DFT results

Within r2SCAN, triclinic La2 Li1 S8 Y3 in P1, triclinic (remark: doubtful: the cell and its end members may not have kept one structure) is found to have a formation energy referenced to the I-4 phases of La₅LiS₈ and Y₅LiS₈ of 15.14 meV/atom.